At the DFT (PBEsol) level, Co2AgPd (space group P2/m) (+1% uniaxial strain along [001]) shows a volume of 13.2 Å³ per atom.
At the DFT (PBEsol) level, B3AlP2As2 (space group Cm) (remark: doubtful) shows an elastic Debye temperature of 608.3 K.